DFT results

formula & space group & system & method & volume per atom [Å^3/atom] \\
\hline
In6Sb3Te2Se & C2/m & - & LDA+SOC & 26.7 \\
magnesium zinc silicide MgZnSi & P-62m & - & PBEsol & 16.4 \\
ordered Cd0.2Mg0.8S0.4Se0.6 & Imm2 & - & HSE06 & 25.3 \\
ZnInGaTe4 & I-4 & - & r2SCAN & 32.4 \\
barium magnesium indium germanide BaMgIn2Ge & Imm2 & - & HSE12s & 27.6 \\
ZnCdSSe & Pmc21 & - & PBEsol & 23.4 \\
ZrAsSe & Immm & - & MACE-MPA-0 (machine-learned potential) & 21.0 \\
intermetallic Nb2NiAl8 & P4/mmm & - & HSEsol & 15.2 \\
Al3GaSb2Bi2 & Fmm2 & - & CAM-B3LYP+SOC & 30.4 \\
intermetallic Ti3NiCu8 & P-3m1 & - & HSE06 & 13.0 \\
intermetallic LaCu4Pd & F-43m & - & HISS & 15.8 \\
intermetallic CoPtCu10 & C2/m & - & r2SCAN+rVV10 & 11.7 \\
LaRu2SiAs & I4mm & at 4 GPa & HSE06 & 17.4 \\
Al3P2Sb & I-4m2 & -1% uniaxial strain along [001] & PET-MAD-S 1.6+D3(BJ) (machine-learned potential) & 22.8 \\
Ti4Bi2Sb5As & Amm2 & +2.4% biaxial strain in the (010) plane & HSEsol & 21.4 \\
LuAt3 & Cmcm & - & PET-MAD-S 1.6+D3(BJ) (machine-learned potential) & 40.1 \\